## Mo at the Σ3 (112)[1-10] symmetric tilt grain boundary in fcc Rh, substituting for Rh, 5.65 solute atoms per nm²
PBEsol + Landauer transport results
remark: the same calculation in r2SCAN missed its lab check on pure metals' clean boundaries; the solute hardly binds there; the solute's site lies off the boundary plane; may not be converged
change in specific resistance relative to the clean grain boundary: 0.139 fΩ m²
specific resistance (resistance × area): 0.524 fΩ m²
average probability of electron reflection: 54.6 %
areal Landauer conductance: 1.042 ×10¹⁵ S/m²

## rutile O₂Ti (No. 136), Tc_Ti, charge +1, spin 1, about C2 symmetry, nucleus: O with 2 Ti at 1.95 to 1.96 Å and 1 Tc at 1.99 Å, 1.99 Å from the atom with the most spin, mean of 2 alike
DD-PBE0 on HSE06 geometries results
isotropic hyperfine parameter a for ¹⁷O: -0.75 MHz
¹⁷O anisotropic hfi parameter (A∥ − a)/2: 3.68 MHz
∫(ρ↑ − ρ↓) dV over the atom's Voronoi cell: 0.091 electrons

## wurtzite AlN (No. 186), Ru_Al, charge 0, spin 1/2, about C1 symmetry, nucleus: Al with 4 N at 1.88 to 1.91 Å, 3.21 Å from the atom with the most spin
PBEsol on HSE06 geometries results
remark: the isotropic part lacks core polarization
isotropic hyperfine parameter a for ²⁷Al: 12.3 MHz
²⁷Al anisotropic hyperfine constant b (A∥ = a + 2b): 0.81 MHz

## a Si vacancy near the interface of SiO2 on the polar faces of 4H-SiC (model 4), 1.3 Å into the 4H-SiC from interface 2, the C face, (000-1), of 4H-SiC against SiO2, at a site bonded to 4 C
HSE06 results
remark: one site in one model
total spin magnetic moment (q = -4): 0.00 μB
shortest C-C distance across the vacancy in charge state -4: 3.35 Å

## GaMe3 adsorbed on GaN(10-10), with one F on each top Ga and one H on each top N, coverage 1.01 per nm², reacted: split into GaC2H6F (with F from the surface, on F) and CH3 (on Ga), 1 Ga-C bond opened
ωB97M-V//r2SCAN+rVV10 results
remark: not checked against measurements; other products may be lower
E_ads for reactive adsorption from the gas phase (negative if exothermic): -1.80 eV

## beta-Si3N4 (P63/m), Mg on Si's site next to Si on N's site, on the N site with 3 Si neighbours at a mean 1.73 Å, net spin 1 μB at charge 0 and 0 μB at charge -1, in a metastable form at charge -1
HSE06 results
remark: such values missed their lab check
E(q = 0, Req of q = -1) − E(q = 0, Req of q = 0): 0.87 eV
Huang–Rhys S of the final charge state 0 after a vertical transition at the geometry of charge state -1: 18
1D effective phonon energy ħΩ, charge 0, 0/-1 CCD: 42 meV
E(q = -1, Req of q = 0) − E(q = -1, Req of q = -1): 0.86 eV
Huang–Rhys S of the final charge state -1 after a vertical transition at the geometry of charge state 0: 17
1D effective phonon energy ħΩ, charge -1, 0/-1 CCD: 42 meV

## bare Pt(111), S atom (bonded to H and C, and to Pt of the surface) of intact adsorbed EtSH, coverage 0.94 per nm²
RPBE ΔSCF on r2SCAN+rVV10 geometries results
remark: not checked against measurements
core-level S 2p3/2 binding-energy shift (relative to S bonded to H and C in gaseous EtSH, after adding the adsorbate-free surface's work function): -0.14 eV

## bare GaAs(110), surface As atom (bonded to 3 Ga, and to Si of the adsorbate; 0.3 Å below the adsorbate-free surface's top heavy atom) beside the adsorbed product of the step Si2Cl6 → SiCl3* + SiCl3* (SiCl3 = trichlorosilyl), coverage 0.74 per nm²
PBEsol ΔSCF on r2SCAN+rVV10 geometries results
remark: its lab check passed, but had no case like this; the product may have lower forms
As 3d5/2 core-level shift with respect to the substrate line: 0.67 eV

## gaseous Ir(CO)(N2), name: carbonyl(dinitrogen)iridium
binary-encounter-Bethe (BEB) theory on G0W0 levels//ωB97X-D3(BJ) results
remark: not checked against measurements
total electron impact ionisation cross-section at 50 eV: 12.7 Å²
total electron impact ionisation cross-section at 70 eV: 13.5 Å²
total electron impact ionisation cross-section at 100 eV: 13.3 Å²
total electron impact ionisation cross-section at 200 eV: 10.8 Å²
total electron impact ionisation cross-section at 500 eV: 6.56 Å²
total electron impact ionisation cross-section at 1000 eV: 4.02 Å²

## HfO2 (Pca21), C on O's site, on the O site with 4 Hf neighbours at a mean 2.18 Å, net spin 1 μB at charge -1 and 0 μB at charge -2
HSE06 + one-dimensional multiphonon theory results
remark: from an extrapolated curve; other routes probably dominate; such values missed their lab check badly, and real capture can be far faster
hole capture cross section by direct multiphonon emission at 300 K for the defect in charge state -2: 3.6e-24 cm²
hole capture cross section by direct multiphonon emission at 450 K for the defect in charge state -2: 9.7e-23 cm²
direct multiphonon rate coefficient for hole capture at T = 300 K into the defect with initial charge q = -2: 2.2e-17 cm³/s
Ea(σp) near 300 K, q = -2 before capture: 0.18 eV

## α-quartz GeO₂, F_O-F_O associate, charge +1, spin 1/2, about C1 symmetry, nucleus: O with 2 Ge at 1.73 to 1.74 Å, 1.73 Å from the atom with the most spin
PBEsol on HSE06 geometries results
remark: this charge is never the stable one
isotropic hyperfine parameter a for ¹⁷O: -136 MHz
¹⁷O anisotropic hfi parameter (A∥ − a)/2: -10.1 MHz
¹⁷O nuclear quadrupole coupling e²Qq/h: -8.83 MHz
∫(ρ↑ − ρ↓) dV over the atom's Voronoi cell: 0.070 electrons

## TiN(111) with 1 ML O in the next-layer N positions and H on one third of the O, band of the bend of OH bonded to three Ti (4 modes per cell) at the reacting site after the step O-H* + MoO2Cl2 → O-MoO2Cl* + HCl, supercell cross-section 0.9 nm²
rev-vdW-DF2 results
remark: such values missed their lab check in r2SCAN+rVV10; an idealized termination; the product may have lower forms
intensity-weighted harmonic frequency ΣI_iω_i/ΣI_i: 765 1/cm